First-principles data

trigonal In6P3NSb2 in P3m1
functional: MS2
remark: doubtful: it includes the strain energy of another functional's geometry
formation energy: 0.02 eV per atom

tetragonal MnIr2Al3 in P4/mmm
functional: MACE-MPA-0 (machine-learned potential)
formation energy: -0.73 eV per atom